PBEsol + spin-orbit coupling gives orthorhombic ordered W0.75Mo0.25 (Immm, no. 71) a median phonon energy weighted by contribution to the resistivity at 77 K of 19 meV.

DFT-HSE06 gives conduction-band electrons in hexagonal LiErGe (P-62m, no. 189) a Seebeck coefficient (1e+18 cm⁻³ doping, 900 K) of -28 μV/K, a Seebeck coefficient (1e+19 cm⁻³ doping, 900 K) of -31 μV/K, a Seebeck coefficient (1e+20 cm⁻³ doping, 900 K) of -51 μV/K and a Seebeck coefficient (1e+21 cm⁻³ doping, 900 K) of -41 μV/K.